An oxygen divacancy in cubic yttrium(III) oxide (charge +1, spin 1/2, about C2 symmetry, nucleus: Y with 5 O at 2.21 to 2.29 Å, 4.15 Å from the atom with the most spin, mean of 2 alike) was studied in DD-PBE0 on HSE06 geometries (remark: hardly checked against measurements for such a metal; the orbital term is left out, and may be large; the isotropic part lacks core polarization), where its isotropic ⁸⁹Y hyperfine coupling a equals -18.4 MHz and its axial ⁸⁹Y hyperfine coupling b (A∥ = a + 2b) equals -3.01 MHz.